Computed values

r2SCAN+rVV10 gives Ca-substituted Zn₀.₆₇Mg₀.₃₃O in the rocksalt structure (Ca cation-site fraction 4.17%) (fully relaxed Zn₃₀Mg₁₆Ca₂O₄₈ supercell, one special quasi-random structure) an effective coordination number around O of 5.9 and a mean O bond length of 2.126 Å.

r2SCAN+rVV10 predicts that (Si, Ti)-codoped t-ZrO₂ (P42/nmc) with dopants on 3.12% and 3.12% of cation sites, respectively (fully relaxed Zr₃₀SiTiO₆₄ supercell, one special quasi-random structure) has an effective coordination number around O of 3.1 and a mean O bond length of 2.104 Å.

r2SCAN+rVV10 predicts that wurtzite-type Zn₀.₆₇Mg₀.₃₃O containing Ge at 4.17% of cation sites and charge-balancing cation vacancies at 4.17% of cation sites (fully relaxed Zn₂₈Mg₁₆Ge₂O₄₈ supercell, one special quasi-random structure) has an effective coordination number around O of 3.7 and a mean O bond length of 1.950 Å.

r2SCAN+rVV10 predicts that (Ba,Mo)-codoped HfO₂ in the non-polar Pbcn phase, with Ba on 3.12% and Mo on 3.12% of cation sites (fully relaxed Hf₃₀BaMoO₆₄ supercell, one special quasi-random structure) has an effective coordination number around O of 2.8 and a mean O bond length of 2.071 Å.